Simulation summary

Ti6VRh5 [Cmmm], (010) surface, 6.4 Å film by r²SCAN+SOC -> work function 4.39 eV
Ta$_2$Nb$_9$(001) surface [C2/m], 12.4 Å film by r2SCAN -> work function 3.85 eV
GaAl$_3$N$_3$P [Cm] by HSE06 -> computed widest gap near the Fermi level 1.103 eV, computed gap between filled and empty levels 1.103 eV
Pb$_6$S$_2$Se$_3$Te [P3m1], neutral Pb vacancy (V$_{\mathrm{Pb}}$) (site 6 of 6), 36-atom cell, from the pure elements by PBEsol -> formation energy 2.16 eV
Ti$_3$TaRu$_2$ [P4/mmm], substitutional Nb impurity at the Ta site (Nb$_{\mathrm{Ta}}$), 1 in 4 by PBEsol -> density of states within about 0.4 eV of the Fermi level 0.648 states/eV per atom
YZr$_5$Zn$_6$ [Immm] by PET-MAD-S 1.6 (machine-learned potential) (remark: without LO-TO splitting) -> highest zone-center phonon 201 cm-1
CuAu$_2$Te$_4$(110) surface [C2/m], 7.9 Å film by BEEF-vdW -> work function 5.09 eV
V$_2$Pd(100) surface [P4/nmm], 5.9 Å film by r²SCAN+D3(BJ) (remark: doubtful) -> work function 3.92 eV
Ta$_3$V(110) surface [Fm-3m], 9.1 Å film by PBEsol -> work function 4.86 eV
ordered Ba$_{0.5}$Sr$_{0.25}$Ca$_{0.25}$(110) surface [F-43m], 6.6 Å film by r2SCAN (remark: doubtful) -> density of states within about 0.2 eV of the Fermi level 1.388 states/eV per atom
Pd3Ag [Cmmm], neutral N interstitial, 32-atom cell by HSE06 -> density of states within about 0.4 eV of the Fermi level 0.624 states/eV per atom
HfZr$_2$Ti$_2$N$_5$ [I4mm], neutral Ti vacancy (V$_{\mathrm{Ti}}$) (site 1 of 2), 50-atom cell by HSE06 -> density of states within about 0.4 eV of the Fermi level 0.276 states/eV per atom